Computed values

When TiGe in Immm, #71 is calculated with DFT (r2SCAN), the DOS within ~0.2 eV of E_F is 0.762 states/eV per atom.